{"formula": "reaction Ru(dmbd)(CO)3* → Ru(dmbd)(CO)2* + CO* on Al/Ru-terminated RuAl(110)", "case": "dmbd: 2,3-dimethylbutadiene", "xc": "r²SCAN+rVV10//rev-vdW-DF2", "remark": "this method puts whole depositions too far uphill; the slab's lower magnetic state isn't used", "reaction energy with each species adsorbed separately [eV]": -1.40}
{"formula": "a-InGaZnO4 surface, OH coverage 6.9 nm⁻²", "case": "reaction O-SiH2Cl* + H2O → O-SiH2(OH)* + HCl (co-reactant's ligand exchange; following O-H* + SiH2Cl2 → O-SiH2Cl* + HCl; the grafted Si is bonded to one O of the surface), in-plane supercell area 1.16 nm²", "xc": "ωB97M-V//r²SCAN+rVV10", "remark": "not checked against measurements; one patch of a glass that a learned potential made; other bonds change too", "reaction energy from separated reactants to separated products [eV]": 0.00, "E_rxn with the gaseous product still adsorbed, relative to the separated reactants [eV]": -0.20, "desorption energy of the gaseous product [eV]": 0.21}
{"formula": "*SiF2I2 → *SiF2I + *I on Mo5Si3(110) (Si-terminated)", "xc": "rev-vdW-DF2", "remark": "not checked against measurements", "reaction energy with each species adsorbed separately [eV]": -1.90}
{"formula": "loss of one F atom from adsorbed SiF2CH3 to the Pt(111) surface, leaving SiFCH3* and F*", "xc": "RPBE//rev-vdW-DF2", "remark": "not checked against measurements", "reaction energy with each species adsorbed separately [eV]": 1.56}
{"formula": "adsorbate-free (10-10) surface of wurtzite-type ZnO", "case": "reaction SiCl3* → SiCl2* + Cl* (further dissociation; following Si2Cl6 → SiCl3* + SiCl3*; the grafted Si is bonded to one O of the surface; SiCl3 = trichlorosilyl), in-plane supercell area 1.34 nm²", "xc": "RPBE//r²SCAN+rVV10", "remark": "not checked against measurements", "E_rxn [eV]": -0.94}
{"formula": "reaction Al(CH3CH(CH2)CH3)(dmap)* → Al(CH3CH(CH2)CH3)* + dmap* on Al-terminated NiAl(100)", "case": "dmap: 1-dimethylamino-2-propoxide", "xc": "RPBE//rev-vdW-DF2", "remark": "this method puts whole depositions too far uphill", "reaction energy with each species adsorbed separately [eV]": -0.54}
{"formula": "dissociation of adsorbed CH2NH into CH2N* and H* on Al-terminated ZrAl3(110) (D0₂₃ structure)", "xc": "optB88-vdW//rev-vdW-DF2", "remark": "not checked against measurements", "reaction energy with each species adsorbed separately [eV]": -0.48}
{"formula": "surface step H2* → 2 H* over Si-terminated NiSi2(111) carrying 15.6 Si per nm²", "case": "slab cell with a surface area of 1.15 nm²", "xc": "r²SCAN+rVV10//rev-vdW-DF2", "remark": "not checked against measurements", "reaction energy with each species adsorbed separately [eV]": -0.34}